WNiPd (space group Cmcm, No. 63) was studied in r2SCAN, where its field gradient Vzz (W) equals -1.49 ×10²¹ V/m², its field gradient's asymmetry (W) equals 0.82, its field gradient Vzz (Ni) equals -2.80 ×10²¹ V/m², its field gradient's asymmetry (Ni) equals 0.29, its quadrupole coupling size (Ni) equals 11.0 MHz and its highest NQR line (Ni) equals 5.56 MHz.
C18H4F4N4S4 (space group P-1, No. 2) was studied in r2SCAN+rVV10, where its hole mass (at 24° from [1−10]) equals 0.93 m_e and its hole mass (along [110]) equals 2.6 m_e.
Within r2SCAN, Sc4Rh2PtAu (space group R-3m) is found to have a shear modulus of 40.1 GPa, a Young's modulus of 110 GPa, a Poisson ratio of 0.37, a density of 9.18 g/cm³, a hydrostatic bulk modulus of 139 GPa and a universal anisotropy index of 0.39.
Ba2Pd5B4 (space group C2/m) was studied in r2SCAN, where its permittivity at 633 nm (ε1) equals 5.3 and its permittivity at 633 nm (ε2) equals 16.
Within r2SCAN, Mg8Pd2Zn (space group Cm) is found to have a mean Bader charge (Mg) of 1.41 e, a mean Bader charge (Pd) of -4.01 e and a mean Bader charge (Zn) of -3.21 e.
Sc2V4Si3C3 (space group C2/c, No. 15) was studied in r2SCAN, where its nearest neighbours (V–C) equals 1.99 Å, its nearest neighbours (Sc–C) equals 2.28 Å and its nearest neighbours (Si–Si) equals 2.60 Å.
Within r2SCAN shifted to the HSE06 gap, Ca3GeS4 (space group Pmm2, No. 25) is found to have a refractive index at 589 nm (along a) of 3.15, a refractive index at 589 nm (along b) of 2.66 and a refractive index at 589 nm (along c) of 2.64.
MgAlC (space group R-3m, No. 166) was studied in r2SCAN+rVV10, where its field gradient Vzz (Mg) equals -0.82 ×10²¹ V/m², its field gradient's asymmetry (Mg) equals 0.00, its quadrupole coupling size (Mg) equals 3.94 MHz, its highest NQR line (Mg) equals 1.18 MHz, its field gradient Vzz (Al) equals 2.70 ×10²¹ V/m² and its field gradient's asymmetry (Al) equals 0.00.
CsPaBr4 (space group C2/m, No. 12) was studied in r2SCAN+rVV10, where its electron density of states mass equals 1.1 m_e, its effective density of conduction states at 300 K equals 2.7e+19 per cm³, its distance to the next conduction band of its spin equals 0.92 eV, its distance to the conduction bottom of the other spin equals 0.54 eV, its hole mass equals 27 m_e and its hole density of states mass equals 13 m_e.
Within r2SCAN, TmCoGe (space group Pnma, No. 62) is found to have a field gradient Vzz (Co) of -5.81 ×10²¹ V/m², a field gradient's asymmetry (Co) of 0.71, a quadrupole coupling size (Co) of 59.0 MHz, a highest NQR line (Co) of 12.0 MHz, a field gradient Vzz (Ge) of -4.09 ×10²¹ V/m² and a field gradient's asymmetry (Ge) of 0.66.
Sc2Cr4Ge3C3 (space group C2/c, No. 15) was studied in r2SCAN, where its electrons per atom (filled shells, Sc 3d) equals 1.9, its electrons per atom (filled shells, Cr 3d) equals 5.0, its band centre from the Fermi level (filled shells, Cr 3d) equals -2.59 eV, its electrons per atom (filled shells, Ge 4s) equals 1.4, its band centre from the Fermi level (filled shells, Ge 4s) equals -8.99 eV and its electrons per atom (filled shells, Ge 4p) equals 2.9.
Within r2SCAN, PuNiC2 (space group Amm2, No. 38) is found to have a volume of 12.7 Å³/atom.
Zr6RuSe2 (space group P-62m, No. 189) was studied in r2SCAN, where its width of hyperbolic range equals 0.00 eV and its mean interband ε2 from 800 to 2500 nm equals 42.
Pd5In2Ge (space group Pbam, No. 55) was studied in r2SCAN, where its reflectance (450 nm) equals 47 %, its reflectance (550 nm) equals 54 %, its reflectance (633 nm) equals 57 % and its reflectance (650 nm) equals 57 %.
ordered Rb1.5K0.5AuSb (space group Pm, No. 6) was studied in r2SCAN+rVV10, where its electron effective mass equals 0.41 m_e.
Ag2ICl2 (space group Immm, No. 71) was studied in r2SCAN+rVV10, where its volume equals 26.1 Å³/atom.